DFT results

With r²SCAN, we obtain for a (11-20)-oriented surface of trigonal MnMgCaN2 (P3m1) a surface energy per unit area of 1.77 J m-2.

With r²SCAN, we obtain for a (211)-oriented surface of cubic V4BS8 (F-43m) a surface energy per unit area of 0.51 J m-2.

With r²SCAN, we obtain for a (001)-oriented surface of tetragonal Ti2MnC2H (P4/nmm) a surface energy per unit area of 1.26 J m-2.

With GGA-PBEsol, we obtain for a (0001)-oriented surface of hexagonal CoMn3Sc2 (P63/mmc) (ISPIN = 1) a surface energy per unit area of 2.47 J m-2.

With r²SCAN, we obtain for a (110)-oriented surface of tetragonal ScCa3PS3 (P4/mmm) a surface energy per unit area of 0.52 J m-2.

With r²SCAN, we obtain for the (211) surface of RbBF4 (Pnma) a surface energy per unit area of 0.19 J m-2.

With r²SCAN, we obtain for a (001)-oriented surface of tetragonal Sn2Ti6O (I4/mmm) a surface energy per unit area of 1.49 J m-2.

Calculations on a (10-13)-oriented surface of trigonal SnAt2 (P-3m1) with r²SCAN yield a surface energy per unit area of 0.10 J m-2.

With r2SCAN+rVV10, we obtain for the (10-14) surface of Li3CaCuTe3 (R3m) a surface energy per unit area of 0.38 J m-2.

Calculations on a (11-20)-oriented surface of hexagonal BiCrTb3Nd3Te (P-6) with r²SCAN yield a surface energy per unit area of 0.85 J m-2.

With r²SCAN, we obtain for a (310)-oriented surface of cubic Os4Co3KO12 (Im-3) a surface energy per unit area of 1.17 J m-2.

Calculations on a (110)-oriented surface of tetragonal Tc4Ti4Sr7BaO24 (P4/mmm) with r²SCAN yield a surface energy per unit area of 1.28 J m-2.

With r2SCAN+rVV10, we obtain for the (001) surface of Mg2BiI (I-42d) a surface energy per unit area of 0.37 J m-2.

Calculations on a (051)-oriented surface of orthorhombic divanadium phosphide (Amm2) with r²SCAN yield a surface energy per unit area of 2.07 J m-2.

Calculations on a (0001)-oriented surface of rhombohedral WCrF6 (R32) with r2SCAN+U yield a surface energy per unit area of 1.07 J m-2.

Calculations on a (110)-oriented surface of orthorhombic sodium metaaluminate (Pna21) with r2SCAN+rVV10 (remark: may be polar) yield a surface energy per unit area of 1.66 J m-2.